First-principles data

trigonal Hf$_{3}$Zr$_{2}$C$_{2}$ (P3m1) | GGA-PBEsol | resistivity × mean free path (ρλ) 23.6 10⁻¹⁶ Ω m² | (ρλ)_min (best transport axis) 16.7 10⁻¹⁶ Ω m² | resistivity times electron mean free path along the axis where the product is largest 137.6 10⁻¹⁶ Ω m² | signed spin polarisation of the current (majority +, minority −) 0.00 % | ratio of the second-smallest to the smallest plasma frequency 3.3
orthorhombic C$_{19}$H$_{52}$Br (Pmm2) | r²SCAN+rVV10 | resistivity × mean free path (ρλ) 99.8 10⁻¹⁶ Ω m² | (ρλ)_min (best transport axis) 46.4 10⁻¹⁶ Ω m² | signed spin polarisation of the current (majority +, minority −) 0.00 %
tetragonal La$_{2}$YCu$_{2}$O$_{4}$Se$_{2}$ (I4/mmm) | r²SCAN | resistivity × mean free path (ρλ) 39.7 10⁻¹⁶ Ω m² | (ρλ)_min (best transport axis) 28.6 10⁻¹⁶ Ω m² | resistivity times electron mean free path along the axis where the product is largest 179.7 10⁻¹⁶ Ω m² | signed spin polarisation of the current (majority +, minority −) 0.00 %
tetragonal Sr$_{4}$TiTa$_{3}$O$_{12}$ (P4/mmm) | r²SCAN | resistivity × mean free path (ρλ) 17.9 10⁻¹⁶ Ω m² | (ρλ)_min (best transport axis) 16.6 10⁻¹⁶ Ω m² | resistivity times electron mean free path along the axis where the product is largest 21.2 10⁻¹⁶ Ω m² | signed spin polarisation of the current (majority +, minority −) 0.00 %